DFT results

| compound | system | functional | mean length of the stretching bonds [Å] |
|---|---|---|---|
| α-cristobalite SiO2(101) with 4.9 single silanols per nm² | band of the C-H stretch of CH bonded to two C and Hf (10 modes per cell) at the reacting site before the step O-Hf(C5H5)2Cl* + H2O → O-Hf(C5H5)2(OH)* + HCl (earlier: HfCp2Cl2 binds at O-H and loses Cl as HCl), 1.6 nm² cell | PBEsol | 1.091 |